Within DD-PBE0 on HSE06 geometries, Ca on Ga's site next to Mg on Ga's site in wurtzite GaN [P63mc] (charge -1, spin 1/2, about Cs symmetry, nucleus: Ga with 4 N at 1.93 to 1.94 Å, 1.93 Å from the atom with the most spin, mean of 2 alike) is found to have an e²qQ/h for ⁶⁹Ga of 11.7 MHz and a net spin within the atom's Voronoi cell of -0.006 electrons.